First-principles data

Si-O bond breaking by NH3(aq) in SiO2 modeled as a SiF3-OSi(OH)3 cluster, associative pathway, 3 additional explicit waters, etchant concentration 1 mol/L by r2SCAN-D4/SMD//B3LYP-D4 (remark: this method missed its lab check; in ωB97M-V/SMD it lies below a neighboring minimum, so is no barrier from that side) -> ΔG(separated reactants → TS3) at 25 °C with 2 H transfers in TS3 -2.2 kJ mol⁻¹, ΔG(TS4) vs. separated reactants (H transfer, 25 °C) -2.8 kJ mol⁻¹
amorphous InGaZnO4 of low density (4.75 g/cm³), In atom (bonded to 5 O at 2.08 to 2.31 Å), defect-free, quenched sample 1 by LAK on r2SCAN geometries (remark: such values missed their lab check, which had only other elements; a learned potential made the glass) -> ¹¹⁵In quadrupolar coupling constant C_Q -178 MHz
wurtzite Al0.67Sc0.33N with Mg on 12.5% of the cation sites and compensating vacancies on 4.17% of the N sites, zero stress, one Al26Sc16Mg6N46 special quasirandom structure (SQS) by DFT (PBEsol) -> longitudinal acoustic velocity along c (open circuit) 7.73 km s⁻¹
gas-phase dissociation Ti(OMe)2 → Ti(OMe) + OCH3 by r2SCAN-D4//ωB97X-D3(BJ) (remark: not checked against measurements; a ground state's spin is unsure) -> ΔE_diss(0 K) 4.84 eV
amorphous ternary oxide containing gallium and zinc in a mole ratio of 1 to 2, O atom (bonded to 4 Zn; to 1 Ga and 3 Zn without the defect; 2.36 Å from the defect) at an O vacancy holding one H (charge -1; as H on metal; the missing O was bonded to 1 Ga and 3 Zn; nearest metals Zn at 1.5 Å, Zn at 1.6 Å, Zn at 1.8 Å, Zn at 2.0 Å and Zn at 3.3 Å) by HSE06 on r2SCAN geometries (remark: such values missed their lab check; a learned potential made the glass; metals trap two of the electrons, and in HSE06 such forms are almost never as stable as charge +1) -> ¹⁷O NMR quadrupolar coupling parameter C_Q -1.66 MHz
cubic yttria, substitutional Si on the O site (SiO) by r2SCAN meta-GGA (remark: this charge state isn't settled; may be far off, from a poor partition) -> Bader charge of the Si atom in charge state +6 3.29 e, Bader charge of the Si atom in charge state +5 3.29 e, Bader charge of the Si atom in charge state +4 1.82 e, Bader charge of the Si atom in charge state +3 1.79 e, Bader charge of the Si atom in charge state 0 -0.84 e, Bader charge of the Si atom in charge state -2 -1.93 e
the reaction Mo(NH2)Br* → MoBr* + NH2* on Mo/N-terminated β-Mo2N(001) by optB88-vdW//rev-vdW-DF2 (remark: the same calculation in rev-vdW-DF2 missed its lab check; the program warned about an electronic state) -> activation energy from the adsorbed reactant 1.15 eV
ZrO2 (polar orthorhombic, No. 29) doped with Gd and Nb on 12.5% and 12.5% of the cation sites respectively, σ = 0, one Zr24Gd4Nb4O64 SQS supercell, coherent polarization reversal with polar/spacer layer exchange by r2SCAN+rVV10 (remark: not checked against measurements) -> polarisation switching barrier 18.5 meV per formula unit, energy offset of the reversed-polarization state from the starting state, without dopant migration -8.0 meV per formula unit, half of the polarisation reversal 2P_s along the c-axis 51.5 μC cm⁻²
CHF3 adsorption complex on Si0.5Ge0.5(100)-(2x1) at an hydrogen coverage of one atom per dimer atom, adsorbed as the whole molecule, 0.82 per square nanometre by rev-vdW-DF2//r2SCAN+rVV10 (remark: not checked against measurements; one random arrangement of the alloy) -> ΔE_ads (negative means binding) -0.17 eV
the transition state in the aqueous cleavage of the Nb-O bond of NbO(OH)2-ONbO(OH)2 (a cluster model of Nb2O5) by OH⁻, 3 further explicit waters, etchant at 1 mol/L, hydrolysis; at this point: Nb-O breaks by ωB97M-V/SMD//B3LYP-D4 -> Wiberg bond index of the Nb–O bond to the leaving group 0.05, IAO charge on the central Nb atom 1.82 e, leaving-oxygen IAO charge -0.83 e
WOBr2* on W(110) by rev-vdW-DF2 (remark: this method missed its lab check; some starts fell apart, so it may be short-lived) -> binding energy to the surface (negative if bound) -5.36 eV, formation energy taking W(s), HBr(g), H2O(g) and H2(g) as the reference states -3.91 eV
amorphous In-Ga-Zn oxide (In:Ga:Zn = 1:2:1), Ga atom (bonded to 4 O; 3.93 Å from the defect) at interstitial H (charge -1; as H on metal; nearest metals Zn at 1.7 Å, In at 2.0 Å, In at 2.6 Å, Zn at 3.0 Å and Ga at 3.1 Å) by LAK on r2SCAN geometries (remark: such values missed their lab check; a learned potential made the glass; usually not the lowest form at this charge) -> ⁷¹Ga QCC (C_Q) 20.6 MHz
aluminum (Al) (Fm-3m, #225), Ta substituting for Al at the (111) coherent twin boundary by r2SCAN (VASP) (remark: not checked against measurements; the reference site may not be converged) -> segregation energy at the site closest to the fault plane (negative = bound) -0.059 eV
gas-phase reaction MoO2Br2 + SiH(OSiH3)3 → MoH(O)(OSi(OSiH3)3)Br2, second reactant: a molecular model of a hydride; surface modeled: silica by ωB97M-V//ωB97X-D3(BJ) (remark: not checked against measurements) -> enthalpy change of the reaction at 298 K -97.2 kJ mol⁻¹, ΔG_r at 1 bar and 100 °C -24.6 kJ mol⁻¹, ΔG_r at 1 bar and 200 °C -4.7 kJ mol⁻¹, ΔG_r at 1 bar and 300 °C 15.0 kJ mol⁻¹, ΔG_r at 1 bar and 400 °C 34.6 kJ mol⁻¹
amorphous SiO2 with a methylated surface, used as a model of SiOCH, having 2.8 Si-CH3 and 1.4 OH per square nanometer, PCl3 adsorbed, 1.45 nm² supercell by optB88-vdW//r2SCAN+rVV10 (remark: not checked against measurements; one patch of a glass that a learned potential made; the slab may have a lower form) -> molecular adsorption energy (negative if bound) -0.70 eV
W at the Σ5 (310)[001] symmetric tilt grain boundary in fcc Ir, substituting for Ir, 4.28 solute atoms per nm² by PBEsol + SOC + Landauer transport (remark: the same calculation in r2SCAN missed its lab check on pure metals' clean boundaries; may not be converged) -> Δγ_GB (specific resistance change from the clean GB) 0.187 fΩ m², Sharvin-corrected specific resistance 1.01 fΩ m², mean electron reflection probability 66.4 %, conductance per area from the Landauer formula 0.6553 ×10¹⁵ S/m²
net ALD reaction W(CO)6(g) + 2 SiH3CH3(g) → WSi2(s) + 2 CH4(g) + 2 H2(g) + 6 CO(g) by ωB97M-V with measured sublimation enthalpies and rev-vdW-DF2's formation energy of the solid (remark: this method missed its lab check) -> change in enthalpy on reaction, ΔH, at 298 K 0.63 eV
adsorption structure of O3 on bare, non-hydroxylated m-HfO2(-111), adsorbed as the whole molecule, 0.76 per square nanometre by r2SCAN+rVV10 -> surface distortion energy 1.72 eV, E_def(adsorbate) 0.39 eV, interaction energy (E_int) of the distorted fragments, adsorbate and surface -3.42 eV, adsorption energy contribution from nonlocal vdW correlation -0.26 eV, adsorption ΔZPE 0.04 eV, harmonic wavenumber of the highest-frequency adsorbate mode 1109 1/cm
amorphous ternary oxide containing indium and zinc in a mole ratio of 1 to 3, O atom (bonded to 4 Zn at 1.93 to 2.04 Å), defect-free, melt-quenched sample 4 by r2SCAN meta-GGA (remark: such values missed their lab check; a learned potential made the glass; the sign means little, as η is near 1) -> ¹⁷O NMR quadrupolar coupling parameter C_Q 1.47 MHz, asymmetry η_Q of the quadrupole coupling tensor 0.90
reaction Ru(hfac)(CO)2* → Ru(hfac)(CO)* + CO* on Ru(0001), hfac: hexafluoroacetylacetonate by RPBE//rev-vdW-DF2 -> activation energy from the adsorbed reactant 0.34 eV
Sn in place of one Mo atom 5.2 Å below the Mo(111) surface by RPBE on rescaled rev-vdW-DF2 geometries (remark: the same calculation in rev-vdW-DF2 missed its lab check on pure metals) -> energy change on replacing one molybdenum atom with tin (source: solid α-tin, sink: solid molybdenum) 1.19 eV
aqueous conversion of [CoCl3(H2O)3]⁻ (distorted octahedral, quartet) to [CoCl3(H2O)2]⁻ (trigonal bipyramidal, quartet), liquid water as the balancing species by ωB97M-V/SMD//B3LYP-D4 with no outer waters (remark: not checked against measurements) -> change in standard Gibbs free energy at 25 °C 4.8 kJ mol⁻¹
freestanding ZrO2 membrane with (011) faces and 8 cation layers, derived from the polar oIII polymorph (Pca2_1), polar axis: c, surface substitution: one O by 2 F, substitutions per face: 3, cell area: 38 Å² by PBEsol on r2SCAN+rVV10 geometries (remark: not checked against measurements; includes the effect of the field from its faces' net charge; rough, as the bare film leaves this phase) -> substitution energy per O replaced with 2 F, relative to the clean slab, with HF as reactant and H2O as by-product (negative if exothermic) -1.411 eV
gaseous SiEt(OMe)3, name: ethyltrimethoxysilane by binary-encounter-Bethe (BEB) theory on Hartree-Fock orbitals with an ωB97M-V threshold (remark: not checked against measurements) -> total electron-impact ionization cross section at the peak 20.3 Å², electron energy at the ionization cross section maximum 83 eV